Simulation summary

Formula & Symmetry & Functional & Theoretical band gap [eV] \\
\hline
OsRhSb$_5$Se & P1 & HSE06 & 0.3 \\
PaNiAsN & P4/nmm & r2SCAN & 0.0 \\